| Compound | Space group | Case | Method | Remark | Result |
|---|---|---|---|---|---|
| CF2 adsorbed on bare TiC(100) | - | coverage 0.82 per nm², intact | r2SCAN+rVV10 | - | net QTAIM charge of the adsorbate -0.71 e; work function shift upon adsorption 0.39 eV |
| amorphous indium-zinc oxide (1:2 In:Zn) | - | O atom (bonded to 1 In and 3 Zn; 3.08 Å from the defect) at an O vacancy holding one H (charge -1; as H on metal; the missing O was bonded to 3 In and 1 Zn; nearest metals In at 2.2 Å, In at 2.2 Å, Zn at 2.3 Å, In at 2.3 Å and In at 3.1 Å) | r2SCAN | such values missed their lab check; a learned potential made the glass; it may ionize in a larger cell; metals trap two of the electrons, and in HSE06 such forms are almost never as stable as charge +1 | ¹⁷O quadrupole coupling constant (C_Q) -2.38 MHz; quadrupole asymmetry parameter η 0.62 |
| OsSi | Pm-3m | freestanding [110]-oriented nanowire, 0.56 nm in diameter,, 8 atoms per unit cell, composition Os4Si4 | r2SCAN | this method missed its lab check on elements' work functions; magnetic here, unlike the bulk, perhaps spuriously | work function Φ 4.92 eV |
| amorphous 1:3:6 indium-gallium-zinc oxide | - | O atom (bonded to 1 Ga and 3 Zn; 3.36 Å from the defect) at interstitial H (charge -1; as H on metal; nearest metals Zn at 1.6 Å, Zn at 1.7 Å, Zn at 2.8 Å, Zn at 2.8 Å and Ga at 2.9 Å) | HSE06 on r2SCAN geometries | such values missed their lab check; a learned potential made the glass; usually not the lowest form at this charge; includes a lasting rearrangement of the glass | ¹⁷O quadrupole coupling constant (C_Q) 1.98 MHz |
| a-Al2O3/β-Ga2O3(-201) | - | O vacancy with added H (charge +1; 0.9 Å into the amorphous Al2O3 from the interface; nearest its centre are H at 0.0 Å, Al at 1.7 Å and Al at 1.8 Å) in a stack | PBEsol on HSE06 geometries | atoms' shifts narrowly missed their lab check; one small model of the interface; the glass has partly ordered | initial-state contribution to the defect-induced O 1s binding-energy shift ΔEB, averaged over 2 atoms 2.7 Å from the defect center (algebraically higher of 2 distinct shifts at that distance) 0.52 eV; defect-induced initial-state ΔEB(O 1s) for one atom at a distance of 2.8 Å from the defect center 0.48 eV; defect-induced initial-state ΔEB(Al 2p) for one atom at a distance of 2.9 Å from the defect center 0.45 eV; defect-induced initial-state O 1s binding-energy shift for one atom 3.0 Å from the defect center (lower-valued of 2 site types at that distance) 0.41 eV; defect-induced initial-state O 1s binding-energy shift for one atom 3.0 Å from the defect center (higher-valued of 2 site types at that distance) 0.47 eV; defect-induced initial-state ΔEB(O 1s) for one atom at a distance of 3.1 Å from the defect center 0.43 eV |
| 3C-SiC | F-43m | interstitial N, charge +1, 2 unpaired electrons, no free-carrier scattering, 1e20 defects/cm³, 300 K, relaxation-time approximation | HSE06 (partly with r2SCAN force constants) + T-matrix and Boltzmann transport | the same calculation in r2SCAN missed its lab check on dopants that give free carriers; the defect's scattering is probably a little low; leaves out scattering by the defect's spin or reorientation; may not be converged in the phonon mesh; from a small supercell, whose images affect the defect strongly | phonon frequency at 50% cumulative lattice thermal conductivity 3.0 THz; cutoff phonon mean free path for 50% accumulation of κ_lat 1100 nm |
| the reaction Ir(MeCp)(cod)* → Ir(cyclo[C(CH2)CHCHCHCH])(cod)* + H* on Ir(111) precovered with 5.6 NH per nm² | - | 1.61 nm² cell, cod: 1,5-cyclooctadiene | rev-vdW-DF2 | the layer has a lower arrangement that the search missed; the barrier may be too high, as the path starts above the reactants' lowest state; the search may have missed a lower arrangement of the layer | dTS(C-H), breaking bond 1.48 Å; imaginary frequency of the transition state (magnitude, rigid slab) 913 cm-1; Q_ads^TS (Bader, net) 0.00 e; ΔE_ZPE‡ for the forward reaction -0.16 eV |
| Ru(acac)2(CO)2/O3 thermal ALD process for Ru on Ru(10-11) | - | doses: 10 Pa for 2 s then 100 Pa for 10 s, with 5 s purges, acac: acetylacetonate | a mean-field microkinetic model on r2SCAN+rVV10//rev-vdW-DF2 (worse than guessing on published processes) | this model missed its lab check; the precursor already loosens a ligand as it lands; the model has no sink for the precursor's carbon, so any that stays limits growth; no sign that the precursor is stable; saturation is unsure, as dense layers rebuild the surface | ALD process window, max. temperature (50–400 °C scanned) 400 °C |
| adatom of Cl on the S face of free-standing Janus 2H-WSSe monolayer | - | - | dielectric-dependent range-separated hybrid r2SCAN | such values missed their lab check | ε(+/0) − Ev 0.61 eV; Ec − ε(+/0) 2.16 eV; defect level ε(+1/0) with respect to the vacuum level -5.51 eV; ε(0/−) − Ev 1.64 eV; Ec − ε(0/−) 1.12 eV; defect level ε(0/-1) with respect to the vacuum level -4.47 eV |
| hydroxylated monoclinic HfO2(-111) with 2.3 terminal OH, 2.3 bridging OH and 2.3 H2O per nm² | - | reaction O-H* + SiH3(NiPr2) → O-SiH3* + HNiPr2 (first ligand exchange), in-plane supercell area 1.31 nm² | transition-state theory on HSE06-D3(BJ)//r2SCAN+rVV10 | r2SCAN+rVV10 missed its lab check on barriers; a higher saddle may lie on the way; the products lie above the transition state | log10(k/s⁻¹) from the adsorbed state at 100 °C 10.5; log10(k/s⁻¹) from the adsorbed state at 200 °C 10.8; log10(k/s⁻¹) from the adsorbed state at 300 °C 10.9; log10(k/s⁻¹) from the adsorbed state at 400 °C 11.0 |
| decomposition of SiH3N(CH3)2* to N(CH3)2* + SiH3* on Si-terminated CoSi2(111) with an overlayer of 16.1 Si atoms nm⁻² | - | slab cell with a surface area of 1.12 nm² | harmonic transition-state theory on RPBE//rev-vdW-DF2 | may be too fast, as any rise to the separated fragments isn't counted | log10 of the reaction probability per incident gas molecule at 300 °C -12.6 |
| reaction of the NH2O⁻ anion with GeH(SiH3)(OH)–SiH3 (model compound for SiGe) that cleaves the Ge–Si linkage in water | - | 1 M etchant, +3 explicit H2O, direct reaction, no adduct formed | ωB97M-V/C-PCM//B3LYP-D4 | this method missed its lab check; the change with temperature is unreliable; ωB97M-V's barriers for Ge and SiGe are far above those from measured etch rates | per-bond log10 TST rate (rate in s⁻¹) for 1 M etchant at T = 80 °C 0.4 |